{"compound": "Pb4S3Se3Sn2", "space_group": "Cm", "method": "DFT-HSE06", "atomic volume [A^3/atom]": 27.8}
{"compound": "GaMnNi2", "space_group": "P4/mmm", "method": "DFT-PBEsol", "atomic volume [A^3/atom]": 11.7}
{"compound": "stannite copper cadmium germanium selenide", "system": "+1.2% uniaxial strain along [110]", "method": "SOGGA", "atomic volume [A^3/atom]": 22.5}
{"compound": "Mg2NY6", "space_group": "Fm-3m", "method": "MACE-MPA-0 (machine-learned potential)", "atomic volume [A^3/atom]": 26.7}